## Zn2HgSeTe2 (Cm)
HSE06 hybrid DFT results
calculated smallest direct gap: 1.101 eV